formula & space group & system & theory & remark & result \\
\hline
Al(C2H5)2(hfac) adsorbed on Al/Cu-terminated η2-CuAl(001) (axes b < c < a) & - & hfac: hexafluoroacetylacetonate & rev-vdW-DF2 & - & zero-point energy change on adsorption -0.03 eV; net Bader charge on the adsorbate -1.85 e; work function change on adsorption (one adsorbate per 1.48 nm²) 0.26 eV; highest harmonic wavenumber of the adsorbate 3095 cm-1 \\
TiN(111), with a full layer of O in the places of the next N, and H on one O in three & - & surface O atom (bonded to 3 Ti, and to C of the adsorbate; 0.1 Å above the adsorbate-free surface's top heavy atom) beside intact adsorbed CF2, coverage 1.08 per nm² & r2SCAN on r2SCAN+rVV10 geometries & an idealized termination; at best metastable, as a reacted form is lower & Bader charge of O (ground state) -1.28 e; Bader charge of O (with the core hole, counting its charge) -0.80 e \\
ZrSiO$_4$ & I4$_1$/amd, no. 141 & Pt$_\text{i}$ & DFT-HSE06 & a lower state may be missing; spin-orbit coupling matters here, and is left out; less sure for a partly filled d or f shell; a charge may not be stable; the host's gap may be too narrow; this method missed its lab check & transition level above valence band (+1/0) 3.01 eV; transition level below conduction band (+1/0) 3.44 eV \\
an O vacancy with 2 N in place of 2 O beside it near the interface of HfO2 on Si(001) & - & 0.3 Å into the amorphous HfO2 from interface 1, the upper (001) face of Si against HfO2 & HISS & one site in one model; shallow levels aren't counted; the defect moves or rebonds away from this site; includes a wider rearrangement of the stack & stable charge across the gap of Si 0.00 e \\
the reaction Al(CH3)2Cl* → Al(CH3)2* + Cl* on Al/Ni-terminated NiAl(110) precovered with 7.5 CH3 per nm² & - & 0.94 nm² cell & harmonic transition-state theory on rev-vdW-DF2 & this method missed its lab check on clean surfaces' barriers; the layer rearranges into a higher form than its reference, and a lower one may exist; an adsorbed state may be short-lived; the layer has a lower arrangement that the search missed; the barrier may be far too high, as the path may not begin at the reactant's lowest pose & log10 of the backward rate constant in s⁻¹ (300 °C, per site at unit coverages) 4.3 \\
amorphous indium gallium zinc oxide with an atomic ratio of In:Ga:Zn = 5:1:3 & - & In atom (bonded to 6 O; 2.97 Å from the defect) at interstitial H (charge +1; as a hydroxyl; nearest metals Zn at 2.4 Å, Ga at 2.4 Å, In at 2.4 Å, In at 2.5 Å and Zn at 2.6 Å) & HSE06 on r2SCAN geometries & such values missed their lab check, which had only other elements; a learned potential made the glass & quadrupole coupling C_Q of ¹¹⁵In -164 MHz \\
a shorted capacitor of wurtzite Ga0.67Sc0.33N (0001) between Cu(111) electrodes & - & 8 cation planes thick, ordered alloy with zigzag chains of the rarer cation, fcc Cu strained to fit the film, abrupt single-domain model & r2SCAN+rVV10 & the same calculation in HSE06 missed its lab check & electron barrier (interface that the polarization points away from) 1.83 eV; electron barrier (interface that the polarization points toward) 1.86 eV; hole barrier (interface that the polarization points away from) 1.65 eV; hole barrier (interface that the polarization points toward) 1.62 eV \\
unsupported 6-cation-layer HfO$_2$ (100) slab cleaved from the antipolar Pbca phase & - & HF adsorbed on both surfaces at 2 per 26 Å² each, indexed to lattice parameters 10.0, 5.2 and 5.0 Å & r2SCAN+rVV10 & not checked against measurements; the bare film is only metastable; sensitive to the arrangement of H & change in ionisation energy from the bare film (from the bulk band edge, mean of both faces) 0.13 eV \\
decomposition step of surface-bound cyclic CCHCH$_2$CHCHCHCHCH to cyclic CCCH$_2$CHCHCHCHCH plus adsorbed H on Rh(100) & - & - & harmonic transition-state theory on RPBE//rev-vdW-DF2 & - & log10 of the forward rate constant in s⁻¹ (200 °C) 8.3; log10 of the forward rate constant in s⁻¹ (300 °C) 9.1; log10 of the forward rate constant in s⁻¹ (400 °C) 9.7; log10 of the backward rate constant in s⁻¹ (300 °C, per site at unit coverages) 7.4 \\
aqueous cleavage of the As-O bond of As(OH)2-OAs(OH)2 (a cluster model of the native oxide of a III-V compound of As) by OH⁻ & - & extra explicit waters: 3, etchant: 1 M, mechanism: associative & ωB97M-V/SMD//B3LYP-D4 & this method missed its lab check & Gibbs energy barrier at 25 °C (largest rise from the reactants or any minimum reached first) 46.0 kJ/mol; log10 of the Eyring rate per bond in s⁻¹ (25 °C, 1 mol/L of etchant) 4.7; log10 of the second-order Eyring rate constant per bond in L mol⁻¹ s⁻¹ (25 °C, dilute limit) 6.3 \\
GeSe in the amorphous state & - & one H2O molecule, at the minimum-energy site of one simulation cell, centre 2.83 Å from the closest atom of the guest-free glass, closest contact H···Se = 2.36 Å & r2SCAN on r2SCAN+rVV10 geometries & not checked against measurements; a learned potential made the glass & solution energy (from the free gas, negative if bound) -0.34 eV \\
HfZrO4 & Pc & Ta on Hf's site next to interstitial H, polar orthorhombic phase, Hf and Zr in alternate (001) planes, charge +1, spin 1/2, about C1 symmetry, nucleus: Zr with 7 O at 2.04 to 2.25 Å, 3.46 Å from the atom with the most spin & DFT-HSE06 & not checked against measurements; this charge is never the stable one; the sign means little, as η is near 1 & quadrupole coupling eQVzz/h of ⁹¹Zr -18.5 MHz; field-gradient asymmetry η 0.99 \\